Computed values

compound & method & remark & result \\
\hline
Ni₃Se₂(011̄2)/tetragonal ZrO₂(001), lattice match 4 & r²SCAN+rVV10 & this method failed a lab check: work of separation & work of separation 0.496 J/m² \\
SrF₂(111)/Cu₃AsS₄(010) & r²SCAN+rVV10 & - & work of separation 0.321 J/m²; shortest distance across 2.10 Å; interface dipole -0.371 eV \\
Cu(110)/AgGaTe₂(110) & r²SCAN+rVV10 & this method failed a lab check: work of separation & work of separation 1.75 J/m² \\
YSi(001)/VN(100), lattice match 2 & r²SCAN+rVV10 & - & work of separation 1.53 J/m²; shortest distance across 2.32 Å; contact potential -0.548 eV \\
NbIr(101)/LaTe(100) & r²SCAN+rVV10 & - & work of separation 2.36 J/m²; shortest distance across 2.90 Å; contact potential 1.45 eV \\
Pm-3m YZn(111) on Fm-3m Al(111), fit 2 & r²SCAN+rVV10 & - & work of separation 2.27 J/m²; shortest distance across 2.55 Å; contact potential -0.391 eV \\
MgCN₂(011̄2)/SrCaSn(100) & r²SCAN+rVV10 & - & work of separation 0.636 J/m²; shortest distance across 2.54 Å; interface dipole 0.0189 eV \\
HgCdTe₂(100) [zincblende (110)]/InGaP₂(112) [zincblende (110)] & r²SCAN+rVV10 & - & work of separation 0.563 J/m²; shortest distance across 2.46 Å; interface dipole -0.0885 eV \\
Nb₃B₄(001)/Ru(0001) & r²SCAN+rVV10 & - & work of separation 4.84 J/m²; shortest distance across 2.45 Å; contact potential -1.13 eV \\
F-43m NbFeSb(110) on Fddd SrN6(011) & r²SCAN+rVV10 & - & work of separation 1.24 J/m²; shortest distance across 1.87 Å; interface dipole -0.104 eV \\
Rh(001) bonded to La₂SiO₅(1̄01) & r²SCAN+rVV10 & this method failed a lab check: a work of adhesion's change between two substrates & work of separation 1.39 J/m²; work of adhesion (at most twice the metal's surface energy) 1.39 J/m²; contact angle 123 degrees \\
Nd(0001)/ZnO(0001)B, lattice match 2 & r²SCAN+rVV10 & this method failed a lab check: work of separation & work of separation 3.35 J/m² \\